Computed values

At the rev-vdW-DF2 level, Cu at the coincidence interface of Ru(0001) with two sheets of graphene (one solute atom per 0.82 nm², matched at 13:16 surface cells, rotated by 13.9°, graphene strained by -1% and -1%) (remark: not checked against measurements; an idealized interface, with no sites tried inside the graphene) shows a min E_seg vs. substitutional solute in bulk Ru (E_seg < 0: segregation favored) of -1.00 eV.

At the r2SCAN meta-GGA level, the S-for-Sc substitution at the coincidence-type interphase boundary between (111)-oriented Al₃Sc and (0001)-oriented Ti (most stable site, one solute atom per 0.87 nm², matched at 1:4 surface cells, rotated by 0°, Ti strained by -1.6% and -1.6%) (remark: an idealized interface, with no sites tried inside the Ti) shows a nearest Ti neighbour distance from the S solute of 2.41 Å, a nearest Al neighbour distance from the S solute of 2.94 Å, a magnetic moment of the S solute (Hirshfeld) of 0.00 μB and a Voronoi cell volume of the S solute of 16.5 Å³.

According to r2SCAN with semicore states, an O atom (bonded to 2 In and 2 Ga at 1.82 to 2.26 Å) in amorphous indium gallium zinc oxide with an atomic ratio of In:Ga:Zn = 2:2:1 (defect-free, quenched sample 5) (remark: such values missed their lab check; a learned potential made the glass) has a C_Q(¹⁷O) of -2.95 MHz.

According to harmonic transition-state theory on r2SCAN+rVV10//rev-vdW-DF2, OH* dissociation into H* and O* on the Si-terminated (10-11) surface of hexagonal MoSi₂ (remark: the same calculation in rev-vdW-DF2 missed its lab check on barriers) has a log10 of the forward rate constant in s⁻¹ at 200 °C of 4.1, a log10 of the forward rate constant in s⁻¹ at 300 °C of 5.6, a log10 of the forward rate constant in s⁻¹ at 400 °C of 6.8 and a 300 °C reverse rate constant per site at unit coverages, log10(k/s⁻¹) of 2.2.

At the scalar-relativistic r2SCAN level, an isolated O⁰–Zr⁰ atom pair (lowest electronic state found, spin-unrestricted) shows a twice the total spin projection (2S_z) at 0.45 Å of 2, a twice the total spin projection (2S_z) at 0.5 Å of 2, a twice the total spin projection (2S_z) at 0.6 Å of 2, a twice the total spin projection (2S_z) at 0.9 Å of 2, a twice the total spin projection (2S_z) at 1 Å of 2 and a twice the total spin projection (2S_z) at 1.1 Å of 2.

At the HSE06 hybrid DFT level, N on O's site in a stack of amorphous HfO2 between W(110) electrodes with 6.2 more O per nm² (1.3 Å from the electrode's outer plane at interface 1, at a site bonded to 1 Hf + 2 W, 8.8×10¹³ per cm²) (remark: one site in one model) shows a Bader charge transfer from defect to electrode, in electrons gained by the electrode of -0.35 and a Bader charge of the N atom of -1.57 e.

According to transition-state theory on optB88-vdW//r2SCAN+rVV10, the reaction Hf(OtBu)4 → C16H35HfO4* + H* (by C-H scission; Hf(OtBu)4 = tetrakis(tert-butoxo)hafnium) at a full inhibitor layer of pyridine (bound by pyridine → C5H4N* + ½ H2; 4.7 per nm²) on bare W(110) (1.48 nm² cell, gas at 10 Pa) (remark: not checked against measurements; assumes that the H is carried off; the inhibitors move aside, over an unknown barrier; with estimated vibrations) has a log10(r_net / s⁻¹) per site at 150 °C, competing reactions neglected of -28.7, a log10(r_net / s⁻¹) per site at 250 °C, competing reactions neglected of -24.7 and a log10(r_net / s⁻¹) per site at 350 °C, competing reactions neglected of -21.9.

At the harmonic transition-state theory on optB88-vdW//rev-vdW-DF2 level, SiI₂CH₃* → CH₃* + SiI₂* on TiSi(210) (Si-term., b < c < a) (remark: the same calculation in rev-vdW-DF2 missed its lab check on barriers; a bond is so stretched that an adsorbate may be little more than its pieces; further bonds break past the saddle) shows a 300 °C reverse rate constant per site at unit coverages, log10(k/s⁻¹) of 3.3.

At the rev-vdW-DF2//r2SCAN+rVV10 level, the reaction Zr* + 4 F* + Sn(acac)2(g) → Zr vacancy + ZrF3(acac)(g) + SnF(acac)(g) at a top Zr atom (originally bonded to 6 F) on (-111) face of β-ZrF₄ (1.80 nm² cell) (remark: r2SCAN+rVV10 missed its lab check on which materials etch) shows an overall reaction energy per atom removed of 1.64 eV.

According to ωB97X-D3(BJ), gaseous SiMeBr3⁺ (doublet, cation of: tribromo(methyl)silane) has a Hirshfeld charge q(Si) of 0.38 e, a sum of Hirshfeld atomic charges over the CH3 ligand of 0.08 e, a lowest Br Hirshfeld atomic charge of 0.08 e, a maximum Hirshfeld partial charge among the Br atoms of 0.23 e, a spin population (Hirshfeld) of the silicon atom of 0.01 and a CH3 spin population (Hirshfeld) of 0.00.

At the r2SCAN+rVV10 level, a C atom (in CO; bonded to O, and to Ru of the surface; one of 2 alike) of the adsorbed product of the step Co(C5H5)(CO)* → Co(C5H5)* + CO* (earlier: CoCp(CO)2 dissociates at its bond to CO) on clean Ru(0001) (coverage 0.99 per nm²) (remark: not fully relaxed in its magnetic state; may be in another magnetic state; the product may have lower forms) shows a r(C-O) of 1.15 Å, a r(C_ads–Ru_surf) of 1.87 Å and a z − z(top heavy atom of the adsorbate-free surface) of 2.0 Å.

At the r2SCAN meta-GGA level, an O atom (bonded to 3 In; 2.60 Å from the defect) at an O vacancy holding two H (charge 0; as two H on metals; the missing O was bonded to 3 In; nearest metals In at 2.0 Å, In at 2.2 Å, In at 2.3 Å, Ga at 3.0 Å and Zn at 3.1 Å) in amorphous indium gallium zinc oxide with an atomic ratio of In:Ga:Zn = 4:2:3 (remark: not checked against measurements; a learned potential made the glass; with the core hole its sign may differ) shows an initial-state ΔBE(O 1s) vs. the O mean in the defect-free film of -0.59 eV and an O 1s binding energy shift in the initial-state approximation, relative to the same atom without the defect of 0.00 eV.

At the PBE0-D3(BJ)//ωB97X-D3(BJ) level, gaseous InCl2(NEt2) (name: dichloro(diethylamido)indium) (remark: not checked against measurements; the ion is at best metastable) shows an IE_ad of 7.60 eV.

At the DFT (PBEsol) level, charge-compensated La-doped tetragonal ZrO₂ (P42/nmc) with La on 6.25% of cation sites and vacancies on 1.56% of O sites (clamped to the polar phase's (111) plane at +3% biaxial strain, in its own lowest orientation, one quasi-random Zr30La2O63 cell) (remark: not checked against measurements; the tetragonal cell is distorted, and is tetragonal only on average) shows a smallest pseudocubic lattice constant of 5.158 Å, an intermediate edge length of the pseudocubic cell of 5.175 Å and a maximum pseudocubic lattice parameter of 5.274 Å.

At the r2SCAN-D4//ωB97X-D3(BJ) level, the dissociative (e,2e) reaction of gas-phase RuHF₃ leading to neutral RuF₃ and the H⁺ ion (remark: not checked against measurements; a ground state's spin is unsure) shows a 0 K thermochemical threshold energy of 15.90 eV.

At the LAK on r2SCAN geometries level, an In atom (neighbours O at 2.09, 2.10, 2.17, 2.21, 2.32 and 2.40 Å; nearest metal Zn at 3.06 Å; 7.09 Å from the defect) at an O vacancy holding one H (charge 0; as H on metal; the missing O was bonded to 1 In, 2 Ga and 1 Zn; nearest metals Ga at 1.8 Å, In at 2.5 Å, Ga at 2.6 Å, Zn at 2.6 Å and Zn at 3.3 Å) in amorphous InGaZnO4 of low density (5.53 g/cm³) (remark: not checked against measurements; a learned potential made the glass; it may ionize in a larger cell; the isotropic part lacks core polarization; this form is never the stable one in HSE06) shows an isotropic hyperfine constant A_iso of ¹¹⁵In of 44.2 MHz, a smallest-magnitude principal value of the ¹¹⁵In hyperfine tensor of 43.8 MHz, a ¹¹⁵In HFCC (intermediate-magnitude principal component) of 43.9 MHz and a strongest principal hyperfine coupling to the indium-115 nucleus of 45.0 MHz.